- As2Se3 (amorphous), reaction Se-Se + H2O → Se-OH + H-Se of one molecule with one Se-Se bond, at one 2.36 Å bond picked for a low product, with the attacked Se bonded to 1 Se and 1 As, and the leaving Se to 1 Se and 1 As at an angle of 108° to the bond, before the molecule comes: r2SCAN+rVV10 (remark: a learned potential made the glass) Bader charge of the attacked Se -0.19 e, Bader charge of the leaving Se -0.17 e